DFT results

formula & case & theory & remark & result \\
\hline
oxygen vacancy (V_O) close to the interface between amorphous SiO$_{2}$ and amorphous InGaZnO$_{4}$ & 3.2 Å into the amorphous SiO2 from interface 1, at a site bonded to 2 Si & TASK & one site in one model; a metastable level in HSE06; the same calculation in HSE06 missed its lab check & E(+1/0) − E$_{V}$, with E$_{V}$ of amorphous InGaZnO$_{4}$ 0.28 eV \\
oxygen vacancy (V_O) close to the interface between amorphous Al$_{2}$O$_{3}$ and amorphous InGaZnO$_{4}$ & 1.6 Å into the amorphous InGaZnO4 from interface 2, at a site bonded to 2 In + 2 Zn & HISS & one site in one model; the glass itself may hold the carrier; includes a wider rearrangement of the stack; not converged with the cell's size; a lower structure may be missing; the same calculation in HSE06 missed its lab check & E(+2/0) − E$_{V}$, with E$_{V}$ of amorphous InGaZnO$_{4}$ 3.37 eV \\